{"compound": "first intermediate in the aqueous cleavage of the Si-N bond of Si(NH2)2(OH)-N(SiH3)2 (a cluster model of silicon nitride) by H3PO4 with H3O⁺", "system": "3 further explicit waters, etchant at 1 mol/L, its parts already together, associative path; at this point: adduct", "method": "ωB97M-V/SMD//B3LYP-D4", "Si-N Wiberg bond order (bond to the leaving group)": 0.69, "intrinsic atomic orbital charge on the central Si [e]": 1.76, "intrinsic atomic orbital charge on the leaving N [e]": -1.34}
{"compound": "the third intermediate in the aqueous cleavage of the Si-N bond of Si(NH2)(OH)2-N(SiH3)2 (a cluster model of silicon nitride) by water (helped by NH3)", "system": "3 further explicit waters, etchant at 1 mol/L, associative path; at this point: adduct", "method": "ωB97M-V/SMD//B3LYP-D4", "Si-N Wiberg bond order (bond to the leaving group)": 0.38, "intrinsic atomic orbital charge on the central Si [e]": 1.83, "intrinsic atomic orbital charge on the leaving N [e]": -1.13}
{"compound": "INT2 on the aqueous-phase pathway for Si–N bond breaking by H3PO4 in the Si(NH2)2(OH)-NHSiH3 cluster model of silicon nitride", "system": "2 further explicit waters, etchant at 1 mol/L, associative path; at this point: adduct", "method": "ωB97M-V/SMD//B3LYP-D4", "Si-N Wiberg bond order (bond to the leaving group)": 0.65, "intrinsic atomic orbital charge on the central Si [e]": 1.75, "intrinsic atomic orbital charge on the leaving N [e]": -1.17}
{"compound": "aqueous-phase TS2 for Si-N bond dissociation of the silicon nitride cluster Si(NH2)2(OH)-N(SiH3)2 by OH⁻ accompanied by N(CH3)4⁺", "system": "3 further explicit waters, etchant at 1 mol/L, its parts already together, associative path; at this point: Si-N breaks and H transfer", "method": "ωB97M-V/SMD//B3LYP-D4", "Si-N Wiberg bond order (bond to the leaving group)": 0.23, "intrinsic atomic orbital charge on the central Si [e]": 1.78, "intrinsic atomic orbital charge on the leaving N [e]": -1.36}